Computed values

Task: estimate the rev-vdW-DF2 result for monoclinic ZrSe3 in P2_1/m.
Answer: theoretical density 5.71 g cm⁻³ and energy above the convex hull of competing phases -55 meV per atom

Task: estimate the DFT-PBEsol result for L12 YIn3.
Answer: formation energy from the elements -0.49 eV per atom